| formula | space group | case | method | remark | result |
|---|---|---|---|---|---|
| α-cristobalite SiO<sub>2</sub>(101) with 4.9 Q³ silanols/nm² | - | C atom (in C5H5Ni; bonded to H, 2 C and Ni; one of 5 alike) of the adsorbed product of the step O-H* + NiCp2 → O-Ni(C5H5)* + CpH, coverage 0.61 × 10¹⁴ cm⁻² | r2SCAN ΔSCF on r2SCAN+rVV10 geometries | its lab check passed, but had no case like this; the product may have lower forms | E<sub>B</sub>(C 1s) (adsorbate-free surface E<sub>vac</sub> = 0, calibrated to one experimental line) 290.61 eV |
| monoclinic hafnium oxide | P2<sub>1</sub>/c, No. 14 | Nb<sub>Hf</sub>–O<sub>i</sub>, charge -2, spin 1/2, about C1 symmetry, nucleus: O with 1 Nb at 2.03 Å, 3 Hf at 2.11 to 2.82 Å and 1 O at 2.31 Å, 2.03 Å from the atom with the most spin | DFT-HSE06 | - | isotropic part of the ¹⁷O hyperfine tensor 0.98 MHz; A<sub>dip</sub>(¹⁷O) (A∥ = A<sub>iso</sub> + 2A_dip) -4.02 MHz; ¹⁷O nuclear quadrupole coupling e²Qq/h -2.10 MHz; nuclear quadrupole coupling asymmetry η 0.53; N↑ − N↓ in the atom's Voronoi cell 0.023 electrons; atomic p spin population ρ<sub>p</sub> (PAW sphere) 0.006 electrons |